Calculated properties

1. Sn3GeS6Se2 (#12): GGA-PBE cell volume per atom 24.6 Å3/atom